According to WC, a two-dimensional (2D) nanosheet of NbWZrS6 (cell parameters taken from NbWReS6) has a work function φ of 5.86 eV.